Computed values

crystal & symmetry & method & bulk modulus [GPa] & experimental value \\
\hline
scandium indium aluminum nitride ScIn$_{2}$AlN$_{4}$ & No. 65 & PET-OMAD-S (machine-learned potential) & 199 & - \\
ordered Ta$_{0.5}$Nb$_{0.5}$Ru & No. 123 & PET-OMAD-S (machine-learned potential) & 236 & - \\
tantalum chromium nitride Ta$_{3}$Cr$_{3}$N$_{4}$ & No. 99 & PET-OMat-S (machine-learned potential) & 283 & - \\
ZnCl$_{2}$ (zinc chloride) & No. 166 & rVV10 & 28 & ZnCl2 (distorted CdI2 type): bulk modulus 45 GPa (high-pressure form) \\